## MgO (space group Fm-3m), N on O's site next to Ti on Mg's site, charge +2, spin 1/2, about C2v symmetry, nucleus: Ti with 5 O at 1.98 to 2.01 Å and 1 N at 2.00 Å, part of the defect, 2.0 Å from the atom with the most spin
r2SCAN on HSE06 geometries results
remark: not checked against measurements
quadrupole coupling eQVzz/h of ⁴⁷Ti: -13.2 MHz

## ZnTe (space group F-43m), Cl on Te's site, in its lowest form at each charge
HSE results
remark: not checked against measurements
change in formation energy at a hydrostatic volume change of -1.5% (charge +1, Fermi level at the valence band top): 14 meV
change in formation energy at a hydrostatic volume change of +1.5% (charge +1, Fermi level at the valence band top): -18 meV
change in formation energy at -2% biaxial strain in the (001) plane in the most favourable orientation (charge +1, Fermi level at the valence band top): 64 meV
change in formation energy at +2% biaxial strain in the (001) plane in the most favourable orientation (charge +1, Fermi level at the valence band top): 62 meV
change in formation energy at -1% strain under uniaxial stress along [110] in the most favourable orientation (charge +1, Fermi level at the valence band top): 41 meV
change in formation energy at +1% strain under uniaxial stress along [110] in the most favourable orientation (charge +1, Fermi level at the valence band top): 7 meV